First-principles data

compound, symmetry, case, functional, E_f [eV]
VTaO4, P2/c, "neutral vanadium monovacancy (v(V)), 24-atom cell, from the pure elements", DFT (PBEsol), 3.15